DFT results

According to HSE06, the neutral platinum vacancy (Vac_Pt) in V6PtNi [Pm-3] (32-atom host supercell) has a density of electronic states g(E) within roughly 0.4 eV on either side of the Fermi level of 0.798 states/eV per atom. At the r²SCAN level, the Mg2Ir3Zn3 (010) surface [Amm2] (slab thickness = 17.8 Å) shows a mean nearest-neighbour distance of 2.580 Å, a z_max − z_min of the slab's atomic positions of 15.74 Å and a shortest interatomic distance of 2.505 Å. According to HSE06, the neutral arsenic vacancy (VAs) in Pa3As4 [I-43d] (28-atom host supercell) has a density of electronic states g(E) within roughly 0.4 eV on either side of the Fermi level of 1.041 states/eV per atom. At the r2SCAN+D3(BJ)-ATM level, a gallium atom occupying a zinc lattice site (GaZn) in Mg2HgZnTe4 [P-4m2] (1 out of 4) (remark: doubtful) shows a substitution energy of 0.94 eV. According to r²SCAN, the SrLaAsS (11-20) surface [R3m] (slab thickness = 6.5 Å) has a surface energy γ of 1.08 J m⁻². At the r²SCAN level, a tellurium atom occupying an arsenic lattice site (TeAs) (next to 4 Ga) in In4Ga3As4Sb3 [R3m] (with 25% tellurium) (remark: doubtful: the k-mesh, or the interpolation on it, may be too coarse) shows a mean distance between the dopant and its 4 nearest neighbours of 2.773 Å. At the AM05 level, the Sr6Sb3O2 (101) surface [I4/mmm] (slab thickness = 14.6 Å) (remark: doubtful: it includes the strain energy of another functional's geometry) shows a surface energy γ of 0.56 J m⁻². At the GGA-PBEsol level, RuNi3Si8 [Fmmm] shows a density of electronic states g(E) within roughly 0.4 eV on either side of the Fermi level of 0.229 states/eV per atom. At the r²SCAN level, Fe2Pd8Pt [C2/m] shows a density of electronic states g(E) within roughly 0.4 eV on either side of the Fermi level of 0.762 states/eV per atom, a near-EF spin polarization of -37.48 % and a largest on-site spin moment of 3.486 μ_B. At the HSE06 level, Fe2RuSn3 [Imma] (remark: doubtful: it includes the strain energy of another functional's geometry) shows a ΔH_mix relative to FeSn (P6/mmm) and RuSn (P6/mmm) of -87.92 meV per atom. According to GGA-PBEsol, a slab model of the (10-11) surface of Ti2Ta (~9 Å thick, outermost Ti replaced by Zr) has an E_vac − EF of 4.35 eV. At the optPBE-vdW level, a copper atom occupying a cobalt lattice site (CuCo) in natrochalcite-type NaH3Co2Mo2O10 (1 out of 4) (remark: doubtful) shows a largest on-site spin moment of 2.556 μ_B. At the PBEsol+SOC level, cerium gallate [R-3c] shows a theoretical band-gap energy of 0.00 eV. At the HSE06 level, a neutral Pd-on-Pt antisite in La4PtPd3 [Pmm2] (32-atom cell) shows a density of electronic states g(E) within roughly 0.4 eV on either side of the Fermi level of 0.646 states/eV per atom. According to r²SCAN, a gold atom occupying a silver lattice site (AuAg) in Co7Ag [P1] (1 out of 4) has a density of electronic states g(E) within roughly 0.4 eV on either side of the Fermi level of 0.790 states/eV per atom, a near-EF spin polarization of -66.13 %, a total magnetization of the cell of 50.46 μ_B and a largest on-site spin moment of 1.943 μ_B. At the r²SCAN level, the Mg3SeTe2 (010) surface [Cc] (slab thickness = 6.7 Å) shows a conduction band minimum below the vacuum level of 3.02 eV.